Calculated properties

Mo4SiC2P in P-6m2
functional: r²SCAN
D(E) averaged from about 0.2 eV below to about 0.2 eV above EF: 0.602 states/eV per atom

PbS in Pm-3m, at 6 GPa
functional: vdW-DF3-opt1
remark: doubtful
D(E) averaged from about 0.2 eV below to about 0.2 eV above EF: 0.368 states/eV per atom

Ti in P6/mmm, uniaxial ε_[0001] = +1%, ε⊥ = 0
functional: r²SCAN
remark: doubtful: the average over energy may be far from the value at the Fermi level itself, and can even change the other way
D(E) averaged from about 0.2 eV below to about 0.2 eV above EF: 0.850 states/eV per atom

InPd₂Ta in P4/mmm, cell parameters taken from ZrPd₂In
functional: v2-sregTM
D(E) averaged from about 0.2 eV below to about 0.2 eV above EF: 0.805 states/eV per atom
average Fermi velocity: 2.968 10⁵ m/s

NiAs-type AlAs in P63/mmc
functional: PBEsol
D(E) averaged from about 0.2 eV below to about 0.2 eV above EF: 0.208 states/eV per atom
average Fermi velocity: 6.650 10⁵ m/s

Bi₄CuPd₃Sr₂ in P-4m2, -0.8% [100] uniaxial strain
functional: r²SCAN
D(E) averaged from about 0.2 eV below to about 0.2 eV above EF: 0.427 states/eV per atom
E(ε) − E(0): 0.009 meV/atom
stress along the uniaxial loading direction (positive for tension): -0.207 GPa

CoNb₄NiW₂ in R-3m, +2% equibiaxial strain in (0001)
functional: r2SCAN+rVV10
D(E) averaged from about 0.2 eV below to about 0.2 eV above EF: 0.804 states/eV per atom
spin polarization ratio near the Fermi energy: 3.39 %
highest spin magnetic moment among all atomic sites: 1.679 μ_B

ordered LaPd₂Ga₀.₅Al₁.₅ in P-4m2, -3.6% [001] uniaxial strain
functional: PBEsol
remark: doubtful
D(E) averaged from about 0.2 eV below to about 0.2 eV above EF: 0.603 states/eV per atom
E(ε) − E(0): 3.532 meV/atom